Computed values

[r2SCAN+rVV10] tetragonal Ba4InO in I41/a, #88, (001)-oriented surface, slab thickness = 9.0 Å: surface energy γ = 0.4 J/m²
[r²SCAN] monoclinic In2Te in C2/m, #12, (001)-oriented surface, slab thickness = 12.4 Å (remark: doubtful: it includes the strain energy of another functional's geometry): surface energy γ = -0.1 J/m²